Computed values

When hexagonal KNbTe$_{2}$ [P6$_{3}$/mmc, hexagonal] is calculated with BEEF-vdW, the hole effective mass m$_{h}$* harmonically averaged over directions is 0.753 m₀.